DFT results

transition-state theory on ωB97M-V//r2SCAN+rVV10 run on a-HfO2 with an OH site density of 6.7 sites/nm², reaction Hf(NMe2)4 → HfC8H24N4(H)* (in which the surface's O-H bond parts, with what it took from the surface in brackets; Hf(NMe2)4 = tetrakis(dimethylamido)hafnium) at a full inhibitor layer of dichlorodimethylsilane (bound by SiMe2Cl2 + H* → SiC2H6Cl* + HCl; 3.3 per nm²), A = 1.19 nm², P = 10 Pa (remark: not checked against measurements; one patch of a glass that a learned potential made; with estimated vibrations) finished: log10 of the rate constant from the adsorbed state in s⁻¹ at 250 °C = 1.2